Ag4SnSe5 in I4/m by DFT (PBEsol) -> incompressibility 76 GPa
LaRhGa in P-62m, (10-10) surface, 6.1 Å film by DFT (PBEsol) -> γ_surf 1.21 J/m2
ordered Mg₀.₅Hg₀.₅Se in I4̄2d, Ag substitutional on Mg (Ag_Mg), substituted fraction x = 1/10 by PET-MAD-S 1.6 (machine-learned potential) -> energy of substitution 2.99 eV
Hf₂PdNiSi₄ in Pm, Ge substitutional on Si (Ge_Si) (site 4 of 4), substituted fraction x = 1/16 by HSE06 hybrid DFT -> energy of substitution 0.07 eV
HfPt₂Cu in Pmmn, (001) face, 9.6 Å thin film by BEEF-vdW (remark: doubtful: it includes the strain energy of another functional's geometry) -> γ_surf 1.40 J/m2
Ag₂CrO₂ in P3̄m1, neutral Ag antisite on the Cr site (Ag_Cr), supercell size: 35 atoms by r2SCAN meta-GGA -> electronic density of states near the Fermi level (within about 0.4 eV) 0.267 states/eV per atom, electron spin polarization in an energy window around EF 78.89 %, M_tot per cell 14.27 μB, maximum site-projected spin moment 2.324 μB
Mg₂LaAg in F4̄3m, Zn substitutional on Mg (Zn_Mg) (next to 4 Ag and 4 Mg), substituted fraction x = 1/16 by r2SCAN+SOC -> electronic density of states near the Fermi level (within about 0.4 eV) 0.561 states/eV per atom
V₃Mo₂ in R3̄m, (112̄0) face, 4.2 Å thin film by HSE06 hybrid DFT -> theoretical band gap Eg 0.00 eV
UCuPO in P4/nmm by HSE06 hybrid DFT -> magnetization M 0.50 Bohr magnetons per atom
YAsO in Imm2, (100) face, 7.8 Å thin film by r2SCAN meta-GGA -> theoretical band gap Eg 0.00 eV
HgSbTeI in Cm by HSE06 hybrid DFT -> E_form -0.28 eV atom⁻¹
La₂ZnPtO₆ in P2₁/c, (010) face, 11.4 Å thin film by HSE06 hybrid DFT (remark: doubtful: it includes the strain energy of another functional's geometry) -> γ_surf 1.38 J/m2
Y₃PdZn₃Ge₂ in P31m by HSE06 hybrid DFT -> electronic density of states near the Fermi level (within about 0.4 eV) 0.294 states/eV per atom
K2NiF4-type Ca₂SiO₄, Y substitutional on Ca (Y_Ca), substituted fraction x = 1/10 by HSE06 hybrid DFT -> theoretical largest energy gap near the Fermi level 5.511 eV, theoretical energy gap between occupied and unoccupied states 0.000 eV
Au₆Ag₂Ge in Cmmm by HSE06 hybrid DFT -> theoretical band gap Eg 0.00 eV
V8Au in I4/mmm, (110) surface, 18.8 Å film by rev-vdW-DF2 -> workfunction 4.75 eV
InGa3AsSb3 in R3m, neutral In-on-Sb antisite (next to 3 Ga and 1 In), 32-atom cell by r2SCAN meta-GGA -> electronic density of states near the Fermi level (within about 0.4 eV) 0.165 states/eV per atom
Pd₈GaGe₂ in Immm, (001) face, 17.4 Å thin film by MS1 -> electronic density of states near the Fermi level (within about 0.2 eV) 0.389 states/eV per atom
BaSrZnAl in R3m, K substitutional on Sr (K_Sr), substituted fraction x = 1/7 by HSE06 hybrid DFT -> electronic density of states near the Fermi level (within about 0.4 eV) 0.774 states/eV per atom
Ti4CoSn in P4/mcc by PET-OMat-S (machine-learned potential) -> incompressibility 108 GPa
TiCr2 in Fd-3m, Sb substituting for Ti, 1 in 8 by PET-OMAD-S (machine-learned potential) -> energy of substitution 0.60 eV
Hf₆PtIn₂ in P6̄2m by r2SCAN meta-GGA -> a-axis length 8.067 Å, lattice constant c 3.416 Å
Sr₂Ag₃GaAl₄ in P4̄m2, Zr substitutional on Sr (Zr_Sr), 25% Zr substitution by r2SCAN meta-GGA -> a-axis length 4.384 Å, lattice constant c 10.79 Å, mean dopant-site bond length (CN = 16) 3.315 Å, ΔV_atom/V_atom -4.668 %
Mg₂HgZnS₄ in I4̄2m by WC -> me* 0.18 m0
α-quartz GeO₂ in P3₁21, Ni substitutional on Ge (Ni_Ge), substituted fraction x = 1/9 by DFT (PBEsol) -> M_tot per cell 4 μB, maximum site-projected spin moment 1.971 μB
Sr₂UCu₂S₅ in C2/m by DFT (PBEsol) -> magnetization M 0.20 Bohr magnetons per atom
Mg₂Ga₂S₂Se₃ in P3̄m1 by r2SCAN+D3(BJ) -> E_form -1.18 eV atom⁻¹
ordered PbS₀.₇₅Se₀.₂₅ in P2₁/m, (010) face, 10.5 Å thin film by DFT-LDA (remark: doubtful: it includes the strain energy of another functional's geometry) -> γ_surf 0.50 J/m2
ordered Zr₀.₇₅Ti₀.₂₅Te₂ in C2/m, neutral Te vacancy (V_Te) (site 3 of 4), supercell size: 24 atoms by r2SCAN+D3(BJ) -> electronic density of states near the Fermi level (within about 0.4 eV) 0.466 states/eV per atom
Pb₃PdO₄ in I4/mmm by DFT-LDA -> electronic density of states near the Fermi level (within about 0.4 eV) 0.079 states/eV per atom
Li₂AgMnCl₆ in P1, neutral Li vacancy (V_Li) (site 2 of 2), 30-atom supercell, referenced to the pure elements by MACE-MPA-0 (machine-learned potential) -> formation energy E_f 3.39 eV
KHS in Cmcm, As substituting for S, 1 in 8 by SCAN (remark: doubtful: it includes the strain energy of another functional's geometry) -> energy of substitution 2.77 eV